Simulation summary

Within r2SCAN, neutral silver on the selenium site (Ag_Se) (next to 1 Ag, 2 Na and 3 Y) in monoclinic NaY₂AgSe₄ (space group P2/m) (supercell size: 32 atoms, reference: pure elements) is found to have a defect formation energy of 4.73 eV. Within SevenNet-l3i5 (machine-learned potential), a neutral aluminum vacancy (V_Al) (site 5 of 5) in triclinic Mo₂NiAl₉ (space group P1) (supercell size: 36 atoms, reference: pure elements) is found to have a defect formation energy of 1.34 eV. Neutral arsenic on the phosphorus site (As_P) (site 4 of 5) in orthorhombic In₃Al₃P₅As (space group Pmm2) (supercell size: 24 atoms, reference: pure elements) was studied in r2SCAN, where its defect formation energy equals 0.13 eV. Within LDA, a neutral calcium vacancy (V_Ca) in tetragonal Ca₂Pt₄NiGe₃ (space group P4̄m2) (supercell size: 30 atoms, reference: pure elements) (remark: doubtful: it includes the strain energy of another functional's geometry) is found to have a defect formation energy of 4.23 eV.